## SiO2 layer on the (001) surface of silicon, added Al atom (bonded to 3 Si at 2.40 to 2.48 Å; 0.8 Å into the Si from the interface) at a Si dangling bond (backed by three Si, a model of the Pb1 centre) with Al in place of the Si (charge 0; 0.8 Å into the Si from the interface) in a stack
hybrid DFT (HSE06) results
remark: one small model of the interface
intrinsic-atomic-orbital (IAO) charge of Al (ground state): 0.17 e

## orthorhombic Hf0.5Zr0.5O2(100) film on an amorphous SiO2 substrate, added Al atom (bonded to 4 O at 1.74 to 1.84 Å; 1.2 Å into the orthorhombic Hf0.5Zr0.5O2 from the interface) at an O vacancy with 2 Al in place of Hf and Zr beside it (charge -2; 1.0 Å into the orthorhombic Hf0.5Zr0.5O2 from the interface) in a stack
hybrid DFT (HSE06) results
remark: one small model of the interface; the alloy is an ordered stand-in
intrinsic-atomic-orbital (IAO) charge of Al (ground state): 1.24 e